the aqueous equilibrium [NbO(C2H3O2)(OH)2(H2O)2] + C2H4O2 ⇌ [NbO(C2H3O2)(C2H4O2)(OH)2(H2O)] + H2O, ligand, in any protonation state: acetate | r2SCAN-D4/SMD//B3LYP-D4 with no outer waters (remark: not checked against measurements, and ωB97M-V/SMD's mean absolute error on binding constants is 9.3 log units) | log10 equilibrium constant (25 °C): -1.5
aqueous equilibrium [VO(C2HO4)(OH)(H2O)2]⁺ + C2H2O4 ⇌ [VO(C2HO4)(C2H2O4)(OH)(H2O)2]⁺, ligand, in any protonation state: oxalate | LC-ωPBE-D3(BJ)/SMD//B3LYP-D4 with no outer waters (remark: not checked against measurements, and ωB97M-V/SMD's mean absolute error on binding constants is 9.3 log units) | log10 equilibrium constant (25 °C): -4.3
conversion of [Zr(C2H5NO2)(OH)2(H2O)4]²⁺ to [Zr(C2H4NO2)(C2H5NO2)(OH)(H2O)3]²⁺ in water with uptake of one C2H5NO2 and loss of 2 H2O, ligand, in any protonation state: glycinate | ωB97M-V/SMD//B3LYP-D4 with no outer waters (remark: not checked against measurements, and ωB97M-V/SMD's mean absolute error on binding constants is 9.3 log units) | log10 equilibrium constant (25 °C): 4.7 | standard Gibbs energy of reaction (Δ_rG°) at 25 °C: -26.8 kJ/mol
reaction of [Zr(OH)4(H2O)2] with C6H13NO4 in water to give [Zr(C6H10NO4)(OH)(H2O)2] and 3 H2O, ligand, in any protonation state: bicinate | ωB97M-V/SMD//B3LYP-D4 with no outer waters (remark: not checked against measurements, and ωB97M-V/SMD's mean absolute error on binding constants is 9.3 log units) | log10 equilibrium constant (25 °C): 8.6 | standard Gibbs energy of reaction (Δ_rG°) at 25 °C: -49.2 kJ/mol
reaction of [Hf(OH)2(H2O)6]²⁺ with C6H6O in water to give [Hf(C6H5O)(OH)(H2O)6]²⁺ and H2O, ligand, in any protonation state: phenolate | r2SCAN-D4/SMD//B3LYP-D4 with no outer waters (remark: not checked against measurements, and ωB97M-V/SMD's mean absolute error on binding constants is 9.3 log units) | log10 equilibrium constant (25 °C): 0.5
the aqueous equilibrium [Sb(OH)3] + C10H16N2O8 ⇌ [Sb(C10H13N2O8)] + 3 H2O, ligand, in any protonation state: ethylenediaminetetraacetate | r2SCAN-D4/SMD//B3LYP-D4 with no outer waters (remark: not checked against measurements, and ωB97M-V/SMD's mean absolute error on binding constants is 9.3 log units) | log10 equilibrium constant (25 °C): 12.0
reaction of [TaO(OH)4(H2O)]⁻ with C4H6O5 in water to give [Ta(C4H3O5)(OH)3]⁻ and 3 H2O, ligand, in any protonation state: L-malate | DLPNO-CCSD(T)/CBS//B3LYP-D4 plus ωB97M-V/SMD solvation with no outer waters (remark: not checked against measurements, and ωB97M-V/SMD's mean absolute error on binding constants is 9.3 log units) | log10 equilibrium constant (25 °C): 15.8
[Pt(OH)4(H2O)2](aq) + C3H4N2(aq) = [Pt(C3H4N2)(OH)4(H2O)](aq) + H2O, ligand, in any protonation state: pyrazole | ωB97M-V/C-PCM//B3LYP-D4 with no outer waters (remark: not checked against measurements, and ωB97M-V/SMD's mean absolute error on binding constants is 9.3 log units) | log10 equilibrium constant (25 °C): 10.9
[Pt(OH)4(H2O)2](aq) + C5H8O2(aq) = [Pt(C5H7O2)(OH)3(H2O)2](aq) + H2O, ligand, in any protonation state: acetylacetonate | r2SCAN-D4/SMD//B3LYP-D4 with no outer waters (remark: not checked against measurements, and ωB97M-V/SMD's mean absolute error on binding constants is 9.3 log units) | log10 equilibrium constant (25 °C): 7.8
[Ge(OH)6]²⁻(aq) + C2H4O3(aq) ⇌ [Ge(C2H2O3)(OH)4]²⁻(aq) + 2 H2O, ligand, in any protonation state: glycolate | ωB97M-V/SMD//B3LYP-D4 with no outer waters (remark: not checked against measurements, and ωB97M-V/SMD's mean absolute error on binding constants is 9.3 log units) | log10 equilibrium constant (25 °C): 15.6 | standard Gibbs energy of reaction (Δ_rG°) at 25 °C: -88.9 kJ/mol
the aqueous equilibrium [Ge(H2SiO4)(OH)4]²⁻ + H4SiO4 ⇌ [Ge(H3SiO4)2(OH)4]²⁻, ligand, in any protonation state: silicate | ωB97M-V/SMD//B3LYP-D4 with no outer waters (remark: not checked against measurements, and ωB97M-V/SMD's mean absolute error on binding constants is 9.3 log units) | log10 equilibrium constant (25 °C): 4.6 | standard Gibbs energy of reaction (Δ_rG°) at 25 °C: -26.5 kJ/mol
reaction of [TiO(C2H5NO2)(H2O)4]²⁺ with C2H5NO2 in water to give [TiO(C2H5NO2)2(H2O)3]²⁺ and H2O, ligand, in any protonation state: glycinate | PBE0-D3(BJ)/SMD//B3LYP-D4 with no outer waters (remark: not checked against measurements, and ωB97M-V/SMD's mean absolute error on binding constants is 9.3 log units) | log10 equilibrium constant (25 °C): 7.8
[TeO(OH)2(H2O)2](aq) + C4H6O6(aq) = [Te(C4H4O6)(OH)2(H2O)2](aq) + H2O, ligand, in any protonation state: L-tartrate | PBE0-D3(BJ)/SMD//B3LYP-D4 with 12 explicit outer waters (remark: not checked against measurements, and ωB97M-V/SMD's mean absolute error on binding constants is 2.5 log units) | log10 equilibrium constant (25 °C): 3.2
reaction of [TiO(H3PO4)(H2O)4]²⁺ with H3PO4 in water to give [Ti(H2PO4)(H3PO4)(OH)(H2O)3]²⁺ and H2O, ligand, in any protonation state: phosphate | r2SCAN-D4/SMD//B3LYP-D4 with no outer waters (remark: not checked against measurements, and ωB97M-V/SMD's mean absolute error on binding constants is 9.3 log units) | log10 equilibrium constant (25 °C): 6.4
reaction of [WO2(OH)2(H2O)2] with C7H6O3 in water to give [WO(C7H4O3)(OH)2(H2O)] and 2 H2O, ligand, in any protonation state: salicylate | ωB97M-V/SMD//B3LYP-D4 with no outer waters (remark: not checked against measurements, and ωB97M-V/SMD's mean absolute error on binding constants is 9.3 log units) | log10 equilibrium constant (25 °C): 0.8 | standard Gibbs energy of reaction (Δ_rG°) at 25 °C: -4.3 kJ/mol
aqueous reaction [WO3(OH)]⁻ + C6H5NO2 → [WO2(C6H4NO2)(OH)2]⁻, ligand, in any protonation state: picolinate | ωB97M-V/C-PCM//B3LYP-D4 with no outer waters (remark: not checked against measurements, and ωB97M-V/SMD's mean absolute error on binding constants is 9.3 log units) | log10 equilibrium constant (25 °C): 9.2